Compound & Symmetry & Case & Theory & Remark & Result \\
\hline
hexagonal InTa$_3$B$_2$ & P6$_3$/mmc & hafnium substitutional on tantalum (Hf$_{Ta}$) (3-fold site), 1-in-18 replacement & vdW-DF3-opt2 & - & electronic density of states near the Fermi level (within about 0.4 eV) 0.299 states/eV per atom \\
triclinic BiIrO$_4$ & P-1 & - & DFT-LDA & - & electronic density of states near the Fermi level (within about 0.4 eV) 0.550 states/eV per atom \\
tetragonal MnCsAs & P4/nmm & neutral vacant cesium site (Va$_{Cs}$), 24-site supercell & DFT-LDA & doubtful: this method may have relaxed the cell to another structure than the given one & electronic density of states near the Fermi level (within about 0.4 eV) 0.637 states/eV per atom \\
orthorhombic Mo$_4$Nb$_3$Ta & Pmmm & neutral molybdenum-on-niobium antisite defect (Mo$_{Nb}$) (site 1 of 2), 32-site supercell & HSE06 hybrid DFT & - & electronic density of states near the Fermi level (within about 0.4 eV) 0.564 states/eV per atom \\
monoclinic Hf$_3$PTe$_3$ & P2$_1$/m & - & r2SCAN meta-GGA & - & electronic density of states near the Fermi level (within about 0.4 eV) 0.345 states/eV per atom \\
hexagonal RhY$_2$Si$_3$ & P6$_3$/mmc & hafnium substitutional on yttrium (Hf$_{Y}$) (next to 12 Si), 1-in-8 replacement & OFR2 & - & electronic density of states near the Fermi level (within about 0.4 eV) 0.299 states/eV per atom \\
InAlNSb & P3m1 & - & DFT (PBEsol) & - & electronic density of states near the Fermi level (within about 0.4 eV) 0.237 states/eV per atom \\
cubic CrMoBa$_2$O$_6$ & Fm-3m & - & GAM & doubtful & electronic density of states near the Fermi level (within about 0.4 eV) 0.320 states/eV per atom; spin polarisation in the vicinity of the Fermi level -61.49 %; maximum spin magnetic moment on a single atom 2.752 μB \\
cubic NbFeF$_6$ & Fm-3m & neutral iron-on-niobium antisite defect (Fe$_{Nb}$), 32-site supercell & MS-B86bl & - & electronic density of states near the Fermi level (within about 0.4 eV) 0.453 states/eV per atom; spin polarisation in the vicinity of the Fermi level -99.53 %; net spin magnetic moment per cell 19 μB; maximum spin magnetic moment on a single atom 4.122 μB \\
rhombohedral Ge$_2$SiC & R3m & neutral vacant germanium site (Va$_{Ge}$) (4-fold site), 28-site supercell & DFT-LDA & doubtful: the average over energy may be far from the value at the Fermi level itself, and can even change the other way & electronic density of states near the Fermi level (within about 0.4 eV) 0.134 states/eV per atom \\
tetragonal FeCrLaP$_2$ & I-4m2 & - & r2SCAN meta-GGA & - & electronic density of states near the Fermi level (within about 0.4 eV) 0.441 states/eV per atom; spin polarisation in the vicinity of the Fermi level -7.00 %; maximum spin magnetic moment on a single atom 1.974 μB \\
rhombohedral Al$_6$Cu & R-3 & - & r2SCAN meta-GGA & - & electronic density of states near the Fermi level (within about 0.4 eV) 0.380 states/eV per atom \\